r2SCAN on HSE06 geometries predicts that a N–Ta defect pair (NO–TaZr) in monoclinic zirconia (charge -1, spin 1/2, on the O site with 4 Zr at a mean 2.21 Å, about C1 symmetry, nucleus: Zr with 6 O at 2.08 to 2.29 Å and 1 N at 2.12 Å, 3.93 Å from the atom with the most spin) (remark: not checked against measurements; the sign means little, as η is near 1) has an e²qQ/h (⁹¹Zr) of 29.1 MHz.